When S substituting for Te in Sb3Te2Se2 [C2/m] (12.5% S) is calculated with DFT-LDA, the DOS near EF (about ±0.4 eV) is 0.369 states/eV per atom.
When Si substituting for Sb in SbAsTe3 [C2/m] (1 in 6) is calculated with HSE06+D3(BJ), the computed max. energy gap near EF is 0.245 eV and the computed highest occupied to lowest unoccupied eigenvalue gap is 0.000 eV.
When Ti5C3Si2 [R-3m, rhombohedral] is calculated with r2SCAN meta-GGA, the DOS near EF (about ±0.4 eV) is 0.324 states/eV per atom.
When a neutral Ti-on-Zr antisite (site 1 of 2) in Zr4Ti3N7 [P-1] (28-atom cell, from the pure elements) is calculated with PET-MAD-S 1.6 (machine-learned potential), the E_form is 0.09 eV.
We ran HSE06 hybrid DFT on a (110)-oriented Mg2Si3O8 surface [C2/m, monoclinic] (14.2 Å thick film) and found that its computed VBM–CBM gap is 6.17 eV.
We ran r2SCAN meta-GGA on Y2CuAl3 [P3m1] and found that its unit-cell edge length a is 4.446 Å, its lattice parameter c is 7.229 Å, its density is 4.325 g/cm^3, its average nearest-neighbor distance is 2.732 Å and its minimum nearest-neighbour distance is 2.594 Å.
When a (110)-oriented Mo2Pd3 surface [I4/mmm, tetragonal] (3.8 Å thick film) is calculated with DFT (PBEsol), the DOS near EF (about ±0.2 eV) is 1.179 states/eV per atom.
We ran N12 on Ba3ZnHgP4 [Cm, monoclinic] and found that its formation energy from the elements is -0.70 eV/atom.
We ran HSE06 hybrid DFT on substitutional Cu on the Cd site (site 2 of 6) in ordered CdS0.875Se0.125 [Pmm2, orthorhombic] (1-in-16 replacement) (remark: doubtful: the run may have ended in a false, metastable or unconverged electronic or spin state) and found that its computed max. energy gap near EF is 1.488 eV and its computed highest occupied to lowest unoccupied eigenvalue gap is 0.000 eV.
When a (11-20)-oriented BaZnGa surface [P63/mmc, hexagonal] (8.7 Å thick film) is calculated with r2SCAN+SOC, the surface energy σ is 0.72 J m-2.
We ran optB88-vdW on YRhAl4Ge2 [R-3m] and found that its DOS near EF (about ±0.2 eV) is 0.253 states/eV per atom.
We ran HSE06 hybrid DFT on substitutional Co on the Cr site in TaCrB4 [P6/mmm, hexagonal] (1-in-4 replacement) (remark: doubtful) and found that its DOS near EF (about ±0.4 eV) is 0.152 states/eV per atom, its degree of spin polarisation around EF is -2.45 %, its net spin magnetic moment per cell is 10.35 μ_B and its largest atomic spin magnetic moment is 2.850 μ_B.
When a (010)-oriented Y2PtSi surface [Amm2, orthorhombic] (5.9 Å thick film) is calculated with TASK, the computed VBM–CBM gap is 0.00 eV.
When a (10-10)-oriented Hf3PtAl3Ge2 surface [P-62m, hexagonal] (17.6 Å thick film) is calculated with r2SCAN meta-GGA, the DOS near EF (about ±0.2 eV) is 0.519 states/eV per atom.
We ran DFT-LDA on AgGeSeS2 [C2/m, monoclinic] and found that its DOS near EF (about ±0.2 eV) is 0.542 states/eV per atom.
When a (010)-oriented scandium(III) telluride surface [P21/m, monoclinic] (4.1 Å thick film) is calculated with DFT-LDA, the IP is 5.91 eV.
When a (001)-oriented CrCo surface [Pmma, orthorhombic] (4.3 Å thick film) is calculated with r2SCAN meta-GGA, the average nearest-neighbor distance is 2.346 Å, the extent of the slab's atomic coordinates along the surface normal is 2.485 Å and the minimum nearest-neighbour distance is 2.346 Å.
When substitutional Ru on the Cu site (next to 4 Al and 4 Cu) in β1-Cu3Al [Fm-3m, cubic] (1-in-24 replacement) is calculated with DFT (PBEsol) (remark: doubtful), the substitution energy E_sub is -0.12 eV.
We ran MS-B86bl on substitutional Cd on the Al site (site 1 of 2) in AgCu15Al4 [P4/mmm, tetragonal] (Cd doping level: 25%) and found that its DOS near EF (about ±0.4 eV) is 0.314 states/eV per atom.
When MgCd2Te3 [Cc] is calculated with r2SCAN meta-GGA, the unit-cell edge length a is 7.992 Å, the b is 13.84 Å and the lattice parameter c is 7.996 Å.
When substitutional Te on the Bi site (site 3 of 3) in Y4SbBi3 [P2/c, monoclinic] (Te doping level: 8.33%) is calculated with DFT-LDA (remark: doubtful), the DOS near EF (about ±0.4 eV) is 0.194 states/eV per atom.
When a (110)-oriented hollandite-type manganese dioxide surface (20.6 Å thick film) is calculated with HSE06 hybrid DFT (remark: not the ground state), the IP is 8.52 eV.
When a (001)-oriented RbSb surface [P212121, orthorhombic] (12.7 Å thick film) is calculated with HISS (remark: doubtful: it includes the strain energy of another functional's geometry), the surface energy σ is 0.15 J m-2.
When neutral C at an interstitial site in Y3Au2Ag3 [P31m, trigonal] (24 atoms per supercell) is calculated with mBEEF, the DOS near EF (about ±0.4 eV) is 0.521 states/eV per atom.